Computed values

Q: What does MS-PBEl give for PdPtGe [P4/nmm]?
A: The formation energy is -0.52 eV/atom.

Q: What does rev-vdW-DF2 give for BaPbI [R3̄m]?
A: The bulk modulus is 17 GPa.